First-principles data

Crystal & Space group & System & Theory & Remark & Result \\
\hline
ZnAs$_2$O$_4$ & #14 & chlorine-for-oxygen substitution, 4e site (0.01, 0.23, 0.81) & r2SCAN+rVV10 with HSE06 band edges & - & zero-phonon energy for hole capture at a centre of charge 0 3.15 eV; relaxation energy for hole capture in charge state 0 1.32 eV; average phonon energy ⟨ħω⟩ for hole trapping at a defect of charge 0 44 meV; classical NMP hole-capture barrier (initial charge state 0) 0.63 eV; luminescence band maximum for radiative capture of a hole by the defect with charge 0 1.82 eV; photoluminescence linewidth at 300 K for recombination of a valence-band hole with the defect in charge state 0 0.68 eV \\
SrMgF$_4$ & #36 & lithium-for-magnesium substitution & r2SCAN with HSE06 band edges & further charges may be stable & ZPL (e⁻ capture at q = 0) 6.28 eV; E$_{rel}$ (e⁻ capture at q = 0) 3.03 eV; average phonon energy for electron capture in charge state 0 55 meV; Huang–Rhys factor (lower bound) for electron capture in the 0 charge state 55.0; classical nonradiative multiphonon (NMP) barrier for electron capture in charge state 0 0.87 eV; emission peak energy for radiative electron capture in charge state 0 3.25 eV \\
Sr2Si2Se5 & P21/c & Se vacancy, site 4e at 0.09 0.08 0.94 & r2SCAN+rVV10 with HSE06 band edges & further charges may be stable & ZPL (e⁻ capture at q = +2) 1.96 eV; E$_{rel}$ (e⁻ capture at q = +2) 0.92 eV; average phonon energy for electron capture in charge state +2 17 meV; Huang–Rhys factor (lower bound) for electron capture in the +2 charge state 53.3; classical nonradiative multiphonon (NMP) barrier for electron capture in charge state +2 0.30 eV; emission peak energy for radiative electron capture in charge state +2 1.04 eV \\
beta-RuP4 & P-1 & C on P's site, site 2i at 0.27 0.43 0.45 & r2SCAN with HSE06 band edges & further charges may be stable & ZPL (e⁻ capture at q = 0) 1.10 eV; E$_{rel}$ (e⁻ capture at q = 0) 0.35 eV; average phonon energy for electron capture in charge state 0 30 meV; Huang–Rhys factor (lower bound) for electron capture in the 0 charge state 11.7; classical nonradiative multiphonon (NMP) barrier for electron capture in charge state 0 0.40 eV; emission peak energy for radiative electron capture in charge state 0 0.75 eV \\
Mg$_2$AsN$_3$ & #36 & magnesium vacancy & r2SCAN with HSE06 band edges & further charges may be stable & ZPL (e⁻ capture at q = -1) 2.24 eV; E$_{rel}$ (e⁻ capture at q = -1) 0.84 eV; average phonon energy for electron capture in charge state -1 67 meV; Huang–Rhys factor (lower bound) for electron capture in the -1 charge state 12.6; classical nonradiative multiphonon (NMP) barrier for electron capture in charge state -1 0.59 eV; emission peak energy for radiative electron capture in charge state -1 1.40 eV \\
ScAl$_3$C$_3$ & #194 & carbon interstitial & r2SCAN with HSE06 band edges & - & zero-phonon energy for hole capture at a centre of charge +3 0.45 eV; relaxation energy for hole capture in charge state +3 0.30 eV; average phonon energy ⟨ħω⟩ for hole trapping at a defect of charge +3 61 meV; lower bound on the HR factor for hole capture at charge +3 5.0; classical NMP hole-capture barrier (initial charge state +3) 0.02 eV \\
Mg$_3$Nb$_2$O$_8$ & #64 & hydrogen interstitial & r2SCAN with HSE06 band edges & - & zero-phonon energy for hole capture at a centre of charge 0 4.49 eV; relaxation energy for hole capture in charge state 0 0.89 eV; average phonon energy ⟨ħω⟩ for hole trapping at a defect of charge 0 94 meV; lower bound on the HR factor for hole capture at charge 0 9.5; classical NMP hole-capture barrier (initial charge state 0) 3.65 eV; luminescence band maximum for radiative capture of a hole by the defect with charge 0 3.60 eV \\
tetragonal scheelite BiVO$_4$ & #88 & chlorine-for-oxygen substitution & r2SCAN with HSE06 band edges & - & zero-phonon energy for hole capture at a centre of charge 0 2.23 eV; relaxation energy for hole capture in charge state 0 0.80 eV; average phonon energy ⟨ħω⟩ for hole trapping at a defect of charge 0 71 meV; lower bound on the HR factor for hole capture at charge 0 11.2; classical NMP hole-capture barrier (initial charge state 0) 0.65 eV; luminescence band maximum for radiative capture of a hole by the defect with charge 0 1.44 eV \\
Si & - & carbon interstitial & r2SCAN with HSE06 band edges & - & ZPL (e⁻ capture at q = +1) 0.72 eV; E$_{rel}$ (e⁻ capture at q = +1) 0.16 eV; emission peak energy for radiative electron capture in charge state +1 0.55 eV; photoluminescence linewidth at 300 K for recombination of a conduction-band electron with the defect in charge state +1 0.25 eV \\
Ag$_2$CdSnS$_4$ & #121 & antimony-for-tin substitution & r2SCAN+rVV10 with HSE06 band edges & - & zero-phonon energy for hole capture at a centre of charge 0 0.94 eV; relaxation energy for hole capture in charge state 0 0.32 eV; average phonon energy ⟨ħω⟩ for hole trapping at a defect of charge 0 32 meV; lower bound on the HR factor for hole capture at charge 0 10.1; classical NMP hole-capture barrier (initial charge state 0) 0.30 eV; luminescence band maximum for radiative capture of a hole by the defect with charge 0 0.62 eV \\
RbAuSe & #63 & hydrogen interstitial & r2SCAN+rVV10 with HSE06 band edges & - & ZPL (e⁻ capture at q = 0) 1.46 eV; E$_{rel}$ (e⁻ capture at q = 0) 0.87 eV; emission peak energy for radiative electron capture in charge state 0 0.59 eV; photoluminescence linewidth at 300 K for recombination of a conduction-band electron with the defect in charge state 0 0.55 eV \\
BaIn$_2$Se$_4$ & #70 & tin-for-indium substitution, 32h site at (0.12, 0.26, 0.75) & r2SCAN+rVV10 with HSE06 band edges & - & zero-phonon energy for hole capture at a centre of charge 0 1.86 eV; relaxation energy for hole capture in charge state 0 0.57 eV; average phonon energy ⟨ħω⟩ for hole trapping at a defect of charge 0 18 meV; lower bound on the HR factor for hole capture at charge 0 32.1; classical NMP hole-capture barrier (initial charge state 0) 0.73 eV; luminescence band maximum for radiative capture of a hole by the defect with charge 0 1.29 eV \\